AuPd₂InSn₂ (P3̄m1) was studied in GGA-PBEsol, where its heat of formation equals -0.30 eV/atom.